Computed values

[PET-OMAD-S (machine-learned potential)] BiAuNaCs [Ama2]: lowest optical phonon at the zone centre (negative if imaginary) = 39.36 cm⁻¹
[HSE06 hybrid DFT] Cs3OI [Pm-3m], lattice parameters set to Rb3OI values: calculated smallest direct gap = 1.664 eV
[SCAN] aluminum phosphate [P21] (remark: doubtful: it includes the strain energy of another functional's geometry): energy of formation = -2.95 eV per atom [measured: AlPO4 (phase not stated): formation enthalpy -1733.8 kJ/mol (single crystal, 298 K)]
[MS-B86bl] Mg2CaS3 [Immm]: volume = 20.0 Å³ per atom